First-principles data

DFT (r2SCAN) predicts that hydrogen interstitial in melt-quenched amorphous InGaZnO4 (270 K/ps) (charge 0, with H bonded to Zn at 1.79 Å, In at 2.06 Å, and 2.43 Å from the nearest O) (remark: a learned potential made the glass) has a Bader charge of H of -0.21 e.